With r2SCAN meta-GGA, we obtain for an I-on-S substitution (site 1 of 7) in trigonal Hf3ZrS7Se in P3m1 (1 out of 28) (remark: doubtful) a total spin magnetic moment of the cell of 0.124 μB and a maximum local spin moment of 0.020 μB.

Calculations on a Ge-on-Te substitution in B3 MgTe (1 out of 16) with r2SCAN meta-GGA yield a total spin magnetic moment of the cell of 2 μB and a maximum local spin moment of 0.712 μB.

Calculations on O substituting for Cl in Rb2LiLuCl6 in Fm-3m (1 in 24) with DFT (PBEsol) yield a total spin magnetic moment of the cell of 1 μB and a maximum local spin moment of 0.717 μB.

Calculations on a Bi-on-Te substitution in orthorhombic SrLaAgS2Te in Cmcm (16.7% Bi doping) with r2SCAN+rVV10 (remark: doubtful: the k-mesh, or the interpolation on it, may be too coarse) yield a total spin magnetic moment of the cell of 0.333 μB and a maximum local spin moment of 0.093 μB.

Calculations on Si substituting for Sn in VPd9Sn2 in P4/mmm (1 in 4) with DFT (PBEsol) (remark: doubtful) yield a total spin magnetic moment of the cell of 1.592 μB.

Calculations on Ag substituting for Mg in MgLa2GeO6 in R-3 (1 in 4) with DFT (PBEsol) yield a total spin magnetic moment of the cell of 1 μB and a maximum local spin moment of 0.422 μB.

With DFT (PBEsol), we obtain for a Sc-on-Zn substitution (site 2 of 2) in monoclinic Zn3Ta2O8 (zinc tantalum oxide) in C2/c (1 out of 6) a total spin magnetic moment of the cell of 0.959 μB.

With r2SCAN meta-GGA, we obtain for Zn substituting for Si in SrSiO3 in Pm-3m (1 in 8) (remark: doubtful: the moment doesn't fit the electron count, so bands are partly filled on this k-mesh) a total spin magnetic moment of the cell of 0.666 μB and a maximum local spin moment of 0.037 μB.

With AM05, we obtain for a neutral In-on-P antisite defect (site 2 of 3) in trigonal ordered InP0.5Sb0.5 in P3m1 (36-site supercell) (remark: doubtful: the moment doesn't fit the electron count, so bands are partly filled on this k-mesh) a total spin magnetic moment of the cell of 1.101 μB and a maximum local spin moment of 0.243 μB.

With DFT (PBEsol), we obtain for a Se-on-Br substitution (next to 3 Pb) in a sheet of CaPb2Br6 (calcium lead bromide) (1 out of 18) a total spin magnetic moment of the cell of 1 μB and a maximum local spin moment of 0.365 μB.

With r2SCAN+rVV10, we obtain for a neutral vacant Cd site (site 2 of 3) in rhombohedral Cd3Zn4O7 (cadmium zinc oxide) in R3m (42-site supercell) (remark: doubtful) a total spin magnetic moment of the cell of 1.971 μB.

With TM, we obtain for a neutral Co-on-Se antisite defect in monoclinic Co3C2Se2O10 in C2/m (34-site supercell) a total spin magnetic moment of the cell of 19 μB and a maximum local spin moment of 2.664 μB.

With DFT (PBEsol), we obtain for a neutral vacant F site in cubic Rb2MgMnF6 (rubidium magnesium manganese fluoride) in Fm-3m (40-site supercell) a total spin magnetic moment of the cell of 19 μB and a maximum local spin moment of 4.350 μB.

Calculations on a Ga-on-Te substitution in trigonal Cs2TeO3 in P3 (1 out of 6) with r2SCAN meta-GGA yield a total spin magnetic moment of the cell of 1 μB and a maximum local spin moment of 0.287 μB.

Calculations on a neutral vacant Se site in triclinic Ca2Mn2O2SSe in P1 (32-site supercell) with r2SCAN meta-GGA yield a total spin magnetic moment of the cell of 0.000 μB and a maximum local spin moment of 3.996 μB.

With r2SCAN meta-GGA, we obtain for a neutral Al vacancy (4-fold site) in NiAl2O4 in Imma (28-atom cell) a total spin magnetic moment of the cell of 5 μB and a maximum local spin moment of 1.185 μB.

With DFT-LDA, we obtain for a neutral vacant Se site (site 2 of 2) in orthorhombic ZrSSe in Pmn2_1 (24-site supercell) (remark: doubtful: the moment doesn't fit the electron count, so bands are partly filled on this k-mesh) a total spin magnetic moment of the cell of 1.494 μB and a maximum local spin moment of 0.195 μB.

Calculations on an In-on-Se substitution in monoclinic Gd5Se2O10Br3 in C2/m (1 out of 4) with r2SCAN meta-GGA yield a total spin magnetic moment of the cell of 71 μB and a maximum local spin moment of 6.921 μB.

Calculations on a vanadium-on-Ti substitution in tetragonal BaTiN2 (barium titanium nitride) in P4/nmm (1 out of 8) with r2SCAN meta-GGA (remark: doubtful: the moment doesn't fit the electron count, so bands are partly filled on this k-mesh) yield a total spin magnetic moment of the cell of 0.778 μB and a maximum local spin moment of 0.571 μB.

With vdW-DF2, we obtain for Sb substituting for S in CuBSSe in Cc (1 in 10) (remark: doubtful) a total spin magnetic moment of the cell of 0.318 μB and a maximum local spin moment of 0.103 μB.

Calculations on a Hg-on-In substitution (site 1 of 4) in rhombohedral In4Al3PAs6 in R3m (1 out of 12) with r2SCAN+rVV10 (remark: doubtful) yield a total spin magnetic moment of the cell of 0.354 μB and a maximum local spin moment of 0.045 μB.

Calculations on a F-on-O substitution in tetragonal Cs2MoOBr5 in I4mm (1 out of 4) with r2SCAN meta-GGA yield a total spin magnetic moment of the cell of 5 μB and a maximum local spin moment of 1.208 μB.

Calculations on a neutral vacant Bi site in tetragonal Ba2CuBiO6 (barium copper bismuth oxide) in I4/mmm (40-site supercell) with r2SCAN meta-GGA (remark: doubtful: the moment doesn't fit the electron count, so bands are partly filled on this k-mesh) yield a total spin magnetic moment of the cell of 2.56 μB and a maximum local spin moment of 0.366 μB.

Calculations on neutral interstitial N in tetragonal Ga2AlBN4 in P-42m (32-site supercell) with DFT (PBEsol) yield a total spin magnetic moment of the cell of 1 μB and a maximum local spin moment of 0.370 μB.